Compound & Symmetry & System & Functional & Remark & Energy of substitution [eV] \\
\hline
orthorhombic Ta$_{3}$N$_{5}$ & - & Zr substitutional on Ta (site 2 of 2), 1 in 18 & PBEsol & - & 0.5 \\
CaIrInGa2Al & Pmma & Zr substituting for Ca, 1 in 4 & PBEsol & - & 0.7 \\
Sr3SiO5 & P4/ncc & Se substituting for O (5-fold site), 1 in 20 & HSE06 & - & 2.8 \\
ZnAl$_{2}$Te$_{4}$ & P$\bar{4}$2m & In substitutional on Al, 1 in 8 & r2SCAN+rVV10 & doubtful: it includes the strain energy of another functional's geometry & 0.3 \\
Cd3ZnTe4 & Pm & In substituting for Cd (site 1 of 3), 1 in 12 & PET-OMat-S+D3(BJ) (machine-learned potential) & - & 0.5 \\
CsLi$_{2}$BaBr$_{5}$ & P4/mmm & Se substitutional on Br (6-fold site), 1 in 20 & HSE06 & doubtful: it includes the strain energy of another functional's geometry & 3.1 \\
TiS$_{2}$ & I4$_{1}$/amd & P substitutional on S, 1 in 32 & PBEsol & - & 2.2 \\
Cd$_{2}$Zn$_{2}$S$_{3}$Se & Amm2 & In substitutional on Zn, 1 in 8 & PBEsol & - & 1.3 \\
Ba$_{2}$Pd$_{3}$AuIn$_{4}$ & C222 & La substitutional on Ba, 1 in 6 & MS-PBEl & doubtful: it includes the strain energy of another functional's geometry & -0.3 \\
Ga8TeSe3S4 & P1 & Br substituting for Se (site 2 of 3), 1 in 6 & PET-OMat-S (machine-learned potential) & doubtful: it includes the strain energy of another functional's geometry & 0.7 \\
Sr$_{2}$Rh$_{3}$Sn & R$\bar{3}$m & Pb substitutional on Sn, 1 in 4 & r²SCAN & - & 0.8 \\
W3MoS3Te5 & P1 & P substituting for S (site 3 of 3), 1 in 6 & GAM & doubtful: it includes the strain energy of another functional's geometry & 1.1 \\
Fe$_{5}$Co$_{3}$B$_{8}$ & Cm & Pt substitutional on Co (site 1 of 2), 1 in 6 & HSE06 & doubtful: it includes the strain energy of another functional's geometry & 0.1 \\
SiO$_{2}$ & Pmma & F substitutional on O (site 2 of 4), 1 in 24 & r²SCAN & doubtful: the cell's symmetry or starting geometry may have kept it from a lower structure & 3.5 \\
ordered W$_{0.5}$Mo$_{0.5}$O$_{2}$ & P$\bar{6}$m2 & Ta substitutional on W, under +2% of biaxial strain in the (0001) plane, 1 in 4 & LDA & doubtful: it includes the strain energy of another functional's geometry & -1.7 \\
TaPd & P4/nmm & Bi substituting for Pd, 1 in 16 & HSE06 & doubtful: it includes the strain energy of another functional's geometry & 2.5 \\
Sr$_{4}$Zn$_{2}$AlSi$_{5}$ & P$\bar{6}$m2 & Ga substitutional on Zn, 1 in 6 & LDA & doubtful: it includes the strain energy of another functional's geometry & -0.6 \\
Mg$_{2}$Sc$_{3}$Hf & P4/mmm & In substitutional on Mg, 1 in 8 & r2SCAN+SOC & - & -1.2 \\
ordered SnS$_{1.5}$Te$_{0.5}$ & - & Bi substitutional on Sn (next to 4 S and 2 Te) in a sheet, 1 in 12 & PBEsol & - & 1.0 \\
SrFe$_{2}$NAs & Cmcm & P substitutional on As, 1 in 6 & r²SCAN & doubtful: the cells may be in different spin or electronic states, so their differences needn't come from the stated change & -4.5 \\
triclinic CaSi$_{2}$O$_{5}$ & - & vanadium substitutional on Si (site 5 of 5), 1 in 8 & PBEsol & - & 2.2 \\
La$_{2}$RuNi$_{3}$Si$_{4}$ & P$\bar{4}$m2 & Fe substitutional on Ru, 1 in 4 & PBEsol & - & 0.6 \\
stannite Cu$_{2}$ZnSnS$_{4}$ & - & Cr substitutional on Zn, 1 in 5 & LDA & doubtful: it includes the strain energy of another functional's geometry & 1.6 \\
In$_{3}$N$_{2}$P & Cmc2$_{1}$ & Pb substitutional on In (site 3 of 3), 1 in 12 & PET-OMat-S (machine-learned potential) & - & 1.3 \\